First-principles data

Q: What does r²SCAN+rVV10 with HSE06 band edges give for a P$\bar{3}$m1 ZrS$_2$(0001)/I$\bar{4}$2m Cu$_2$CdSiTe$_4$(001) junction?
A: The valence band offset E$_v$(ZrS$_2$) − E$_v$(Cu$_2$CdSiTe$_4$) is -1.03 eV and the conduction band offset E$_c$(ZrS$_2$) − E$_c$(Cu$_2$CdSiTe$_4$) is -0.503 eV.

Q: What does r²SCAN with HSE06 band edges give for BiPt deposited on Al$_2$O$_3$ (remark: a learned potential made the glass; doubtful)?
A: The Schottky barrier height for holes is 4.22 eV.

Task: estimate the r²SCAN+rVV10 result for the TiO2-terminated BaTiO$_3$(001)–Co(0001) interface.
Answer: interfacial separation 1.91 Å

Task: estimate the r²SCAN+rVV10 result for R$\bar{3}$m RbSmS$_2$(0001) covered by Fm$\bar{3}$m Co(111) (remark: this method failed a lab check: work of separation).
Answer: work of separation 0.385 J m⁻²

Task: estimate the HSE06 with spin–orbit coupling result for GaSb/ZnTe on GaSb(110) (remark: this method failed a lab check: barrier for electrons).
Answer: conduction band offset E$_c$(ZnTe) − E$_c$(GaSb) 0.578 eV
As measured, the interface of GaSb with ZnTe has a conduction band offset of 1.25 eV (in size, crystalline ZnTe on GaSb(110), photoemission).

Task: estimate the r²SCAN+rVV10 result for C2/m Al$_2$O$_3$(100) covered by I4/mmm TaNi$_2$(112) (remark: this method failed a lab check: work of separation).
Answer: work of separation 0.910 J m⁻²

Q: What does r²SCAN+rVV10 give for graphite (C) [P6$_3$/mmc]?
A: The bulk elastic modulus is 165 GPa.
As measured, it has a bulk modulus of 33 GPa (graphite, 298 K).

Task: estimate the r²SCAN+rVV10 result for Fm$\bar{3}$m Na$_2$Se(111) covered by Fm$\bar{3}$m Pt(111) (remark: this method failed a lab check: work of separation).
Answer: work of separation 0.786 J m⁻²